We ran HSE06 hybrid DFT on ZnMgRbF<sub>6</sub> [Imma] and found that its calculated bandgap energy is 0.41 eV. We ran r2SCAN meta-GGA on IrHf [P2<sub>1</sub>/m] and found that its ρλ figure of merit along the worst transport axis is 20.6 ×10⁻¹⁶ Ω m². When NiCr<sub>2</sub>B<sub>2</sub> [Immm] is calculated with r2SCAN meta-GGA, the single-crystal elastic constant C11 is 431 GPa, the single-crystal elastic constant C12 is 145 GPa, the single-crystal elastic constant C13 is 156 GPa, the single-crystal elastic constant C22 is 497 GPa, the single-crystal elastic constant C23 is 42.9 GPa and the single-crystal elastic constant C33 is 359 GPa. When Ru5GaAl4 [P4/mmm] is calculated with r2SCAN meta-GGA, the plasma energy is 7.27 eV, the square root of the mean-square Fermi velocity is 5.83 ×10⁵ m/s, the product of resistivity and mean free path is 6.20 ×10⁻¹⁶ Ω m², the lowest plasma frequency ω<sub>p</sub> is 6.89 eV, the largest principal plasma frequency is 7.45 eV and the product of resistivity and electron mean free path along the most favourable axis is 5.86 ×10⁻¹⁶ Ω m². We ran r2SCAN meta-GGA on Mn<sub>2</sub>Na<sub>2</sub>GeS<sub>6</sub> [C2/m] and found that its ΔE<sub>hull</sub> is 57 meV atom⁻¹, its cohesive energy is 3.65 eV/atom and its D<sub>calc</sub> is 3.16 g/cm³. We ran r2SCAN meta-GGA on CaEuAu2Ge2 [Imm2] and found that its absolute value of the nuclear quadrupole coupling constant of europium is 62.1 MHz, its highest zero-field quadrupole resonance frequency of the Eu nuclei is 18.6 MHz, its EFG V<sub>zz</sub> (Ge) is 6.90 ×10²¹ V/m², its EFG asymmetry (Ge) is 0.12, its absolute value of the nuclear quadrupole coupling constant of germanium is 32.7 MHz and its highest zero-field quadrupole resonance frequency of the Ge nuclei is 5.45 MHz. We ran r2SCAN meta-GGA on In<sub>4</sub>Ni<sub>2</sub>Tb<sub>5</sub> [Pbam] and found that its modulus of rigidity is 38.4 GPa, its elastic modulus (E) is 97.8 GPa, its Poisson's ratio ν is 0.27, its D<sub>calc</sub> is 8.87 g/cm³, its bulk modulus of elasticity is 71.6 GPa and its universal anisotropy index (5G_V/G<sub>R</sub> + K<sub>V</sub>/K<sub>R</sub> − 6) is 0.48. We ran HSE06 hybrid DFT on PbNaKF<sub>6</sub> [P-31c] and found that its calculated bandgap energy is 5.84 eV.